Computed values

HSE06 gives a neutral Si antisite on the Mg site (SiMg) in MgNiSi [P4/nmm] (48-atom supercell, referenced to the pure elements) (remark: doubtful: it includes the strain energy of another functional's geometry) a formation energy E_f of 0.8 eV.